DFT results

a-InGaZnO₄ (low density, 4.75 g/cc), Zn atom (bonded to 4 O; 3.79 Å from the defect) at an O vacancy holding one H (charge -1; as H on metal; the missing O was bonded to 2 In and 1 Ga; nearest metals Ga at 1.9 Å, In at 2.0 Å, In at 2.2 Å, Zn at 3.3 Å and Zn at 3.4 Å)
functional: LAK on r2SCAN geometries
remark: such values missed their lab check; a learned potential made the glass; the structure isn't a minimum in HSE06; metals trap two of the electrons, and in HSE06 such forms are almost never as stable as charge +1
electric quadrupole interaction constant C_Q(⁶⁷Zn): -27.6 MHz